DFT results

TiTaSi (titanium tantalum silicide) (I4/mmm) by r2SCAN+SOC -> density of states within about 0.4 eV of the Fermi level 0.560 states/eV per atom